DFT results

clean (-111) surface of monoclinic ZrO2, ordered monolayer of the carboxylic acid C12H24O2 (R-COOH → RCOO* + H*, R = undecyl, H* on a surface anion), molecules packed at 4.51 per nm², 2 to a cell by rev-vdW-DF2 (remark: this kind of calculation missed its lab check) → monolayer thickness (from the uncoated surface's top atom to the molecules', not counting H) 12.8 Å
adsorbate-free Rh(111) surface, ordered monolayer of the phosphonic acid C12H11O3P (R-PO(OH)2 → RPO3H* + ½ H2, R = biphenyl-4-yl), molecules packed at 4.02 per nm², 2 to a cell by rev-vdW-DF2 (remark: this kind of calculation missed its lab check) → monolayer thickness (from the uncoated surface's top atom to the molecules', not counting H) 10.5 Å